{"formula": "gaseous HfF4(NMe3)", "case": "name: tetrafluoro(trimethylamine)hafnium", "xc": "ωB97M-V//ωB97X-D3(BJ)", "remark": "the ion is at best metastable", "hafnium 6s content of the orbital containing the added electron in the relaxed negative ion [%]": 42, "hafnium 5d content of the orbital containing the added electron in the relaxed negative ion [%]": 34, "nitrogen 2p content of the orbital containing the added electron in the relaxed negative ion [%]": 6, "residual weight of the relaxed anion's extra-electron orbital after projecting out the occupied free-atom shells [%]": 14, "excess-electron orbital RMS radius (optimised anion) [angstrom]": 2.1}
{"formula": "gaseous HfF2(NH2)", "case": "name: amidodifluorohafnium", "xc": "ωB97M-V//ωB97X-D3(BJ)", "hafnium 6s content of the orbital containing the added electron in the relaxed negative ion [%]": 52, "hafnium 5d content of the orbital containing the added electron in the relaxed negative ion [%]": 39, "residual weight of the relaxed anion's extra-electron orbital after projecting out the occupied free-atom shells [%]": 6, "excess-electron orbital RMS radius (optimised anion) [angstrom]": 2.2}
{"formula": "gaseous HfOI", "case": "name: iodooxohafnium", "xc": "ωB97M-V//ωB97X-D3(BJ)", "hafnium 6s content of the orbital containing the added electron in the relaxed negative ion [%]": 65, "hafnium 5d content of the orbital containing the added electron in the relaxed negative ion [%]": 18, "iodine 5p content of the orbital containing the added electron in the relaxed negative ion [%]": 5, "residual weight of the relaxed anion's extra-electron orbital after projecting out the occupied free-atom shells [%]": 9, "excess-electron orbital RMS radius (optimised anion) [angstrom]": 2.2}